First-principles data

| Compound | Space group | Method | Lowest optical phonon at the zone centre (negative if imaginary) [cm⁻¹] |
|---|---|---|---|
| MgCo$_2$Pd$_9$ | I4/mmm, No. 139 | PET-OMat-S (machine-learned potential) | 59.25 |
| Ba$_3$Nb$_2$TiO$_9$ | P$\bar{3}$m1, No. 164 | MACE-MPA-0 (machine-learned potential) | 85.36 |